Calculated properties

We ran PBE on CoCu (P-6m2) and found that its net moment is 0.83 μB/atom.
When Sn₄AgAu₂Co (P2/m, #10) (uniaxial [010] strain of -0.5%) is calculated with PBEsol, the net moment is 0.05 μB/atom.